Computed values

PBEsol run on OH-terminated α-cristobalite SiO2(101) with 4.9 single Si-OH groups per nm², band of the O-H stretch of weakly hydrogen-bonded OH bonded to Si (the lower in wavenumber of 2 such; 2 modes per cell) at the reacting site before the step O-H* + HfCp2Me2 → O-Hf(C5H5)2Me* + CH4, lateral cell size 1.6 nm² (remark: not checked against measurements; rough, from few k-points) finished: in-plane infrared intensity I_x + I_y per cell = 1100 km/mol